According to PBEsol ΔSCF on r2SCAN+rVV10 geometries, a surface Cu atom (bonded to 9 Cu, and to N of the adsorbate; 0.2 Å above the adsorbate-free surface's top heavy atom) beside intact adsorbed Ge(NMe2)4 on bare (111)-oriented copper surface (surface coverage 1.14 nm⁻²) (remark: its lab check passed, but had no case like this) has a core-level Cu 2p3/2 binding energy (from the Fermi level, calibrated to one measured line) of 932.41 eV and a core-level Cu 2p3/2 binding-energy shift (relative to the substrate's own line) of -0.40 eV.